reaction MoH2Cp2* + H* → MoHCp2* + H2* on Mo(110) precovered with 4.6 H per nm², simulation cell of 1.75 nm² in the surface plane by r²SCAN+rVV10//rev-vdW-DF2 (remark: the same calculation in rev-vdW-DF2 missed its lab check on clean surfaces' barriers; only an estimate, as no saddle converged; the clean surface's value is doubtful; the clean surface's cell may differ in width) => ΔΔE_TS (covered − clean, each vs. gas phase) -0.93 eV
reaction (CH3)2NNH2* → N(CH3)2* + NH2* on Ru(0001) precovered with 1.9 (EtCp) per nm², simulation cell of 1.59 nm² in the surface plane by RPBE//rev-vdW-DF2 (remark: the clean surface's cell may differ in width) => ΔΔE_TS (covered − clean, each vs. gas phase) 0.92 eV
Cl loss from SiH$_3$Cl* to form SiH$_3$* and Cl* on the Si-terminated (112) facet of tetragonal-phase MoSi$_2$ already carrying 16.9 Si adatoms per nm², simulation cell of 1.24 nm² in the surface plane by r²SCAN+rVV10//rev-vdW-DF2 (remark: the same calculation in rev-vdW-DF2 missed its lab check on clean surfaces' barriers; the layer has a lower arrangement that the search missed; the surface itself rearranges; counts from the reactant's rearranged layer; it binds differently on the clean surface) => ΔΔE_TS (covered − clean, each vs. gas phase) 0.20 eV
reaction Al(CH3)3* → Al(CH3)2* + CH3* on Al/Ni-terminated NiAl(110) precovered with 1.8 (Cp) per nm², simulation cell of 1.64 nm² in the surface plane by r²SCAN+rVV10//rev-vdW-DF2 (remark: the same calculation in rev-vdW-DF2 missed its lab check on clean surfaces' barriers; the clean surface's cell may differ in width; the top lies below the separated reactants or products) => ΔΔE_TS (covered − clean, each vs. gas phase) 0.17 eV
TiSi$_2$(111) surface reaction Si$_2$H$_6$* → SiH$_3$SiH$_2$* + H* (C54 structure, Si-terminated slab, 10.3 at./nm² of preadsorbed Cl), simulation cell of 1.36 nm² in the surface plane by optB88-vdW//rev-vdW-DF2 (remark: the same calculation in rev-vdW-DF2 missed its lab check on clean surfaces' barriers; the layer has a lower arrangement that the search missed; the barrier may be too high, as the path starts above the reactants' lowest state; the surface itself rearranges; counts from the reactant's rearranged layer; the top may be too high, as its layer is in a higher form than the reactant's; may include a further rebuilding of the surface; it binds differently on the clean surface) => ΔΔE_TS (covered − clean, each vs. gas phase) 1.72 eV
surface reaction HCOOH_ads → HCOO_ads + H_ads on Rh(111) with 9.9 × 10¹⁴ cm⁻² of preadsorbed CO, simulation cell of 1.01 nm² in the surface plane by rev-vdW-DF2 (remark: this method missed its lab check on clean surfaces' barriers; the barrier may be too high, as the path starts above the reactants' lowest state; the clean surface's value is doubtful) => ΔΔE_TS (covered − clean, each vs. gas phase) 0.43 eV
reaction Cu(dmap)2* → Cu(CH3N(CH3)CH2CH(CH2)O)(dmap)* + H* on Al-terminated θ-CuAl2(001) precovered with 21.9 Cu per nm², 1.83 nm² cell, dmap: 1-dimethylamino-2-propoxide by rev-vdW-DF2 (remark: this method missed its lab check on clean surfaces' barriers; the layer has a lower arrangement that the search missed; the barrier may be far too high, as the path may not begin at the reactant's lowest pose; the surface itself rearranges; the layer rearranges into a lower form than its reference; the layer is metastable; it binds differently on the clean surface) => ΔΔE_TS (covered − clean, each vs. gas phase) 0.74 eV
the reaction C2H2* → 2 CH* on Ir(111) precovered with 23.3 B per nm², 1.03 nm² cell by rev-vdW-DF2 (remark: this method missed its lab check on clean surfaces' barriers; the saddle has no imaginary mode on a rigid slab; the surface itself rearranges; the layer rearranges into a higher form than its reference, and a lower one may exist; the search may have missed a lower arrangement of the layer; the clean surface's value is doubtful) => ΔΔE_TS (covered − clean, each vs. gas phase) -0.31 eV
reaction ScI* → Sc* + I* on Al/Sc-terminated Al3Sc(111) precovered with 13.8 Al per nm², simulation cell of 1.16 nm² in the surface plane by RPBE//rev-vdW-DF2 (remark: the saddle has no imaginary mode on a rigid slab; the clean surface's value is doubtful) => ΔΔE_TS (covered − clean, each vs. gas phase) 0.63 eV
the reaction N2* → 2 N* on Co/Si-terminated CoSi(100) precovered with 15.4 Si per nm², 1.17 nm² cell by r²SCAN+rVV10//rev-vdW-DF2 (remark: the same calculation in rev-vdW-DF2 missed its lab check on clean surfaces' barriers; the surface itself rearranges; the slab's lower magnetic state isn't used; it binds differently on the clean surface) => ΔΔE_TS (covered − clean, each vs. gas phase) -0.92 eV
reaction Ni(dmap)2* → Ni(CH3N(CH3)CHCH(CH3)O)(dmap)* + H* on Ni/Si-terminated NiSi(111) precovered with 2.6 Si per nm², 1.54 nm² cell, dmap: 1-dimethylamino-2-propoxide by r²SCAN+rVV10//rev-vdW-DF2 (remark: the same calculation in rev-vdW-DF2 missed its lab check on clean surfaces' barriers; it binds differently on the clean surface) => ΔΔE_TS (covered − clean, each vs. gas phase) 0.92 eV
reaction CoCp(CO)2* → Co(cyclo[CCHCHCHCH])(CO)2* + H* on Si-terminated CoSi2(111) precovered with 16.1 Si per nm², simulation cell of 1.49 nm² in the surface plane by optB88-vdW//rev-vdW-DF2 (remark: the same calculation in rev-vdW-DF2 missed its lab check on clean surfaces' barriers; the barrier may be too high, as the path starts above the reactants' lowest state; the barrier may be too low, as DFT didn't follow the whole path; it binds differently on the clean surface) => ΔΔE_TS (covered − clean, each vs. gas phase) 0.30 eV